According to r2SCAN+rVV10, the (001) surface of CdS2 [P-421m] has an ionization potential of 6.19 eV. At the HSE06 level, In2GaAlO6 [P-6m2, No. 187] shows a calculated band gap of 3.55 eV. According to r²SCAN, Na2W2O7 [Cmce] has a bulk modulus of 52 GPa. According to r2SCAN+U, V7SiO20 [P-1, No. 2] has a bulk modulus of 20 GPa. At the r2SCAN+rVV10 level, BaLa2SbTe2 [P-3m1, No. 164] shows a surface energy of the lowest termination of the easiest face of 0.55 J/m² and a work function of the lowest termination of the easiest face of 2.78 eV. According to r2SCAN+rVV10, (As2H4)(H2S)6(As4S4)4 [P1, No. 1] has a formation energy of -0.13 eV per atom. At the HSE06's gap, shifted by Allen-Heine-Cardona theory (r2SCAN) and a learned potential's expansion (of a structure that only it relaxed) level, antifluorite Rb2Se [Fm-3m] shows a band gap at 300 K, with r2SCAN's phonons of 2.24 eV. At the r²SCAN level, Zn9Ge8Ta2O30 [R3, No. 146] shows a density of 6.73 g/cm³, an energy above competing phases of 39 meV/atom and a cohesive energy of 4.89 eV/atom. At the r²SCAN level, SrBi7Cu7RuO8Se8 [Pm] shows a volume of 17.8 Å³ per atom. According to HSE06, Ge (germanium) [P6122, No. 178] has a calculated least direct gap of 2.01 eV. At the r²SCAN level, a ScNi2(100) slab [Fd-3m, No. 227] (non-spin-polarized) shows a work function of 3.69 eV. According to r²SCAN, NbPt [Pmma] has a volume of 16.3 Å³ per atom.